| Compound | Space group | Functional | Result |
|---|---|---|---|
| orthorhombic CaAs2 | Cmcm | DFT (r2SCAN) | plasma frequency ω_p 4.43 eV; root-mean-square Fermi velocity 9.94 ×10⁵ m/s; ρλ 30.6 ×10⁻¹⁶ Ω m²; plasma frequency along the direction where it is lowest 0.92 eV; maximum plasma frequency 6.13 eV; ρ × λ (best axis) 17.3 ×10⁻¹⁶ Ω m² |
| trigonal SnYTlBr6 | P-31c | r²SCAN+rVV10 | calculated electronic band gap 3.4 eV |
| BaPtBiSb | Cmcm | r²SCAN+rVV10 | volume per atom 29 Å³/atom |
| monoclinic AuFrSiS3 | C2/m | hybrid DFT (HSE06) | calculated electronic band gap 2.9 eV |
| monoclinic SnMgSiO5 | C2/c | DFT (r2SCAN) | volumetric mass density 4.58 g cm⁻³ |
| tetragonal CuLa2N2F2 | I4/mmm | DFT (r2SCAN) | La 5d PDOS at E_F (states/eV/La atom) 0.077; La 4f PDOS at E_F (states/eV/La atom) 0.017; Cu 3d PDOS at E_F (states/eV/Cu atom) 0.19; N 2p PDOS at E_F (states/eV/N atom) 0.14; F 2p PDOS at E_F (states/eV/F atom) 0.005 |
| monoclinic RhTa2Ti8 | C2/m | DFT (r2SCAN) | Ti–Rh nearest-neighbor distance 2.58 Å; first-neighbor distance r(Ti–Ti) 2.68 Å; Ti–Ta nearest-neighbor distance 2.79 Å |
| tetragonal Pd5Mg4Y | P4/mmm | DFT (r2SCAN) | interband part of Im ε(ω) at a photon energy of 3 eV 6.4; interband part of Im ε(ω) at a photon energy of 5 eV 4.6 |
| Ba3Sc2O5Se | P4/mmm | DFT (r2SCAN) | electron effective mass in the ab plane 0.85 mₑ; electron effective mass along [001] 0.42 mₑ |
| monoclinic RhAgF6 | P2_1/c | DFT (r2SCAN) | single-crystal elastic constant C11 46.9 GPa; single-crystal elastic constant C12 28.2 GPa; single-crystal elastic constant C13 7.3 GPa; single-crystal elastic constant C22 56.0 GPa; single-crystal elastic constant C23 8.6 GPa; single-crystal elastic constant C33 60.6 GPa |
| Mg4Ag5Ga2 | C2/m | DFT (r2SCAN) | principal EFG component V_zz at the Ga site 4.04 ×10²¹ V/m²; electric field gradient asymmetry η at the gallium nucleus 0.00; absolute value of the nuclear quadrupole coupling constant of gallium 16.7 MHz; max. NQR freq. (Ga) 8.34 MHz |
| BaNi2Rh | R3m | DFT (r2SCAN) | ⟨V_Bader⟩(Ba) 28.4 Å3; ⟨V_Bader⟩(Ni) 16.8 Å3; ⟨V_Bader⟩(Rh) 21.8 Å3 |